Calculated properties

We ran PBE on the trigonal ZrWC(11-20) surface (space group P3m1, No. 156) (film 6.3 angstroms in thickness) and found that its vacuum work function is 3.2 eV.
When the (100) surface of CuAl6 (space group C2/m) (5.6 Å film) is calculated with LDA, the vacuum work function is 4.4 eV.
When the tetragonal ZrTiN$_2$(110) surface (space group P4/mmm, No. 123) (film 6.6 angstroms in thickness) is calculated with LDA, the vacuum work function is 2.7 eV.
When the orthorhombic Sr$_2$Pt$_2$Cd(100) surface (space group Immm, No. 71) (film 9.1 angstroms in thickness) is calculated with LDA, the vacuum work function is 3.3 eV.